We ran SevenNet-l3i5 (machine-learned potential) on ordered Hg₀.₅Mg₀.₅Se in P3m1, No. 156 (P3m1-type order, 25% pairs of dissimilar atoms) and found that its energy relative to the P63mc order is -12.68 meV/atom. We ran r2SCAN on TaWVP₃ in Cm, No. 8 and found that its calculated band gap is 0.00 eV. When ZrVN2 in R-3m (at 8 GPa) is calculated with vdW-DF-cx, the density of states within about 0.2 eV of the Fermi level is 0.480 states/eV per atom and the mean Fermi velocity is 4.467 10⁵ m/s. We ran HSE06 on SrSc2TiO6 in R32 and found that its calculated band gap is 3.57 eV. When In₂NP in R3m, No. 160 is calculated with PBEsol, the density of states within about 0.2 eV of the Fermi level is 0.130 states/eV per atom. When ordered GeS₀.₅Te₀.₅ in Cm, No. 8 (+2.4% [100] uniaxial strain) is calculated with GW (G₀W₀@PBE), the calculated band gap is 0.65 eV. We ran r2SCAN+D3(BJ)-ATM on ordered Sn₁.₅Ge₁.₅As₄ in R-3m, No. 166 (under an applied pressure of 2 GPa) and found that its density of states within about 0.4 eV of the Fermi level is 0.484 states/eV per atom. When Na3GdBr6 in R3 is calculated with PBE, the lattice constant a is 7.462 Å, the lattice constant c is 20.20 Å, the density is 3.610 g/cm³, the mean distance to the nearest neighbour is 2.886 Å, the shortest distance from Br to its first shell of neighbours is 2.841 Å and the longest distance from Br to its first shell of neighbours is 3.112 Å. When Zr2NTe in P4/mmm is calculated with SevenNet-0 (machine-learned potential), the bulk modulus is 143 GPa. When ordered CdIn₁.₅Ga₀.₅O₄ in R-3m, No. 166 ((0001) biaxial strain, ε = +1.6%) is calculated with PBE, the volume is 14.0 Å³ per atom. When GaAl₆As₆Bi in R3m, No. 160 is calculated with MACE-MPA-0 (machine-learned potential), the formation energy is -0.37 eV per atom. We ran PBEsol on Ge2Sb2Se2Te3 in Cm (+1.2% biaxial strain in the (001) plane) and found that its volume is 28.5 Å³ per atom. We ran EAM (force field) on ordered W₀.₅Mo₀.₅ in Cmmm, No. 65 (-0.8% [001] uniaxial strain) and found that its energy relative to the unstrained cell is 1.159 meV/atom and its uniaxial stress, positive in tension is -2.925 GPa. When CoAg in P-6m2, No. 187 (-3% [11-20] uniaxial strain) is calculated with WC, the net magnetic moment is 0.88 μB per atom. We ran r2SCAN on TiTaNbN₃ in P3m1, No. 156 and found that its formation energy is -1.39 eV per atom. We ran r2SCAN on ScBiO₃ in Cc, No. 9 ((100) biaxial strain, ε = -3.6%) (remark: doubtful) and found that its energy relative to the unstrained cell is 24.94 meV/atom and its mean in-plane stress, positive in tension is -8.101 GPa. When ordered Cs₀.₇₅Li₀.₂₅Ge in Pnma, No. 62 is calculated with HSE06, the calculated smallest direct gap is 1.727 eV. We ran PBEsol on ReMn₅Pt₂ in Amm2, No. 38 (-1.6% [001] uniaxial strain) and found that its lattice constant a is 4.087 Å, its lattice constant b is 5.300 Å, its lattice constant c is 8.854 Å, its density is 14.74 g/cm³, its mean distance to the nearest neighbour is 2.420 Å and its shortest distance from Pt to its first shell of neighbours is 2.509 Å. When VNbO4 in I-4m2 (no spin) is calculated with HSE06, the calculated band gap is 0.00 eV. When Ni₂CuSn in F-43m, No. 216 is calculated with PBE, the density of states within about 0.2 eV of the Fermi level is 0.578 states/eV per atom, the mean Fermi velocity is 5.978 10⁵ m/s, the elastic constant C11 is 139.1 GPa, the elastic constant C12 is 148.3 GPa and the elastic constant C44 is 82.81 GPa. We ran PBEsol on ScCu₂ in I4/mmm, No. 139 (under an applied pressure of 5 GPa) and found that its change in volume is -3.939 %. When WMoCuAl₅ in P4/mmm, No. 123 is calculated with EAM (force field), the volume is 16.1 Å³ per atom. When orthorhombic magnesium germanium nitride in Pna2₁, No. 33 ((001) biaxial strain, ε = +1%) is calculated with PBEsol, the volume is 11.9 Å³ per atom. When ordered GaAs₀.₈Sb₀.₂ in I-4m2, No. 119 is calculated with PET-OMAD-S (machine-learned potential), the formation energy is -0.26 eV per atom.